We ran r2SCAN+SOC on AlInB<sub>2</sub>Sb<sub>3</sub>P (Pmm2) and found that its cell volume per atom is 22.5 Å^3/atom. When K2CaMgF6 (Fm-3m) (on the lattice of Rb2CaMgF6) is calculated with r2SCAN (remark: doubtful: two programs disagree under PBEsol), the static dielectric constant is 12.4. When InYS<sub>2</sub> (R-3m) is calculated with PET-OMAD-S (machine-learned potential), the cell volume per atom is 24.6 Å^3/atom. We ran PBEsol+D3(BJ) on AlAgAu<sub>5</sub> (P4/mmm) (remark: doubtful) and found that its density of electronic states g(E) within roughly 0.2 eV on either side of the Fermi level is 0.326 states/eV per atom. We ran PBEsol on InSc<sub>5</sub>Hf<sub>3</sub> (Imm2) and found that its cell volume per atom is 22.2 Å^3/atom. When iron orthotantalate (FeTaO<sub>4</sub>) (I-4m2) (-3.6% (001) biaxial strain, out-of-plane dimension fixed) is calculated with r2SCAN, the highest phonon frequency at q = 0 for the cell used in the calculation is 1061 1/cm, the E<sub>strain</sub> is 56.34 meV/atom and the mean in-plane normal stress in the tension-positive convention is -22.12 GPa. We ran PBEsol on MoCrNb (Imma) and found that its B<sub>0</sub> is 239 GPa. We ran HSE06 on tetragonal Sr4SbPBr2 (I-4m2) and found that its calculated band gap is 1.89 eV.